{"compound": "amorphous Ga-Zn oxide (Ga:Zn = 1:1)", "system": "O atom (bonded to 2 Ga and 1 Zn; 3.73 Å from the defect) at an O vacancy (charge 0; the missing O was bonded to 2 Ga and 1 Zn; nearest metals Ga at 1.5 Å, Ga at 1.7 Å, Zn at 2.5 Å, Ga at 3.5 Å and Ga at 3.8 Å)", "method": "DFT-r2SCAN", "remark": "such values missed their lab check; a learned potential made the glass", "C_Q (e²qQ/h) of ¹⁷O [MHz]": 6.52, "electric field gradient asymmetry parameter": 0.37}
{"compound": "gas-phase dissociative electron attachment e⁻ + Ti(OMe)4(OMe2) → Ti(OMe)3(OMe2)⁻ (as loosely held pieces) + OCH3", "method": "B2GP-PLYP-D3(BJ)//ωB97X-D3(BJ)", "remark": "not checked against measurements", "thermodynamic threshold energy at 0 K [eV]": 4.31}
{"compound": "silicon carbide (SiC)", "space_group": "P6_3mc, no. 186", "system": "wurtzite phase, under uniaxial tensile stress in the [10-10] direction", "method": "RPBE", "true axial stress σt under 1% tensile strain [GPa]": 4.56, "true axial stress σt under 2.5% tensile strain [GPa]": 11.1, "true axial stress σt under 5% tensile strain [GPa]": 21.3, "true axial stress σt under 7.5% tensile strain [GPa]": 30.3, "true axial stress σt under 10% tensile strain [GPa]": 37.9, "true axial stress σt under 12.5% tensile strain [GPa]": 43.9}
{"compound": "AlOs", "space_group": "Pm-3m, no. 221", "system": "vacancy-assisted cadmium migration, at an Os lattice site with a paired Os vacancy, rich limits bounded by the pure elements or by spontaneously forming vacancies, no competing compounds included", "method": "RPBE on r2SCAN geometries", "remark": "the same calculation in r2SCAN missed its lab check; an upper bound; diffusion in real samples may be far faster", "activation energy of diffusion with equilibrium vacancies, Os-rich [eV]": 3.86, "activation energy of diffusion with equilibrium vacancies, Al-rich [eV]": 3.14}
{"compound": "clean InN(0001) 2x2, In adatom model", "system": "reaction HCl(g) → Cl* + H* (dissociative adsorption; Cl goes to the In adatom and H to the In rest atom) at an adatom and the nearest rest atom (bare In and bare In), 1.30 nm² slab cell", "method": "rev-vdW-DF2//r2SCAN+rVV10", "remark": "r2SCAN+rVV10 missed its lab check on barriers; a barrierless path may exist; its electronic state is in doubt; the path was followed in a higher electronic state", "transition-state energy relative to the separated reactants [eV]": -0.12, "reverse barrier [eV]": 1.40}
{"compound": "fully strained Si0.5Ge0.5 on Si(001)", "system": "Ge atom (bonded to 3 Si at 2.40 to 2.54 Å; 2.1 Å from the defect's centre; 2.1 Å into the Si0.5Ge0.5 from the interface) at a Si vacancy (charge 0; 0.7 Å into the Si0.5Ge0.5 from the interface) in a stack", "method": "DFT-HSE06", "remark": "one small model of the interface", "Ge IAO charge (ground state) [e]": -0.08}
{"compound": "hydroxylated α-cristobalite SiO2(101) (single silanols, 4.9 OH/nm²)", "system": "loss peak (mostly the antisymmetric C-H stretch of CH3 bonded to Si) in the infrared difference spectrum (after less before, reacting groups only, field normal to the surface, 20 cm-1 line width) of the step O-SiMe3* + Al2Me6 → O-Al2Me5* + SiMe4 (earlier: SiMe3(NMe2) binds at O-H and loses NMe2 as HNMe2), lateral cell size 1.6 nm²", "method": "r2SCAN+rVV10", "remark": "not checked against measurements; the product may have lower forms", "equivalent single-line IR intensity of the bleach (peak-height basis, per cell) [km/mol]": 8.2}
{"compound": "α-quartz GeO2", "space_group": "P3121", "system": "B on Ge's site, charge -1, C2 symmetry, atom: the defect's B, with 4 O as neighbours", "method": "DFT-r2SCAN", "single-atom spring constant k_max along the stiffest direction with all other atoms clamped [eV/Å²]": 28.5, "middle eigenvalue of the on-site force-constant matrix with all other atoms held fixed [eV/Å²]": 24.6, "on-site IFC (softest axis, other atoms fixed) [eV/Å²]": 24.4}